Calculated properties

According to PW91, the (111) surface of Pd (Fm-3m) (11.2 Å film) has a DOS within ~0.2 eV of E_F of 2.093 states/eV per atom.